First-principles data

DFT-r2SCAN run on Sr3HfTaNbO9 [Amm2] (remark: doubtful: the cell and its end members may not have kept one structure) finished: enthalpy of mixing ΔH_mix from the Cmmm end members Sr₃HfNb₂O₉ and Sr₃HfTa₂O₉ = -5.109 meV per atom